First-principles data

Crystal & Case & Method & Remark & Barrier height from the adsorbed reactant to the transition state [eV] \\
\hline
reaction Ru(EtCp)(dmpd)* → Ru(cyclo[C(CH2CH3)CCHCHCH])(dmpd)* + H* on Ru(10-15) precovered with 5.9 CO per nm² & 1.69 nm² cell, dmpd: 2,4-dimethylpentadienyl & rev-vdW-DF2 & this method missed its lab check on clean surfaces' barriers; the barrier may be too high, as the path starts above the reactants' lowest state & 1.64 \\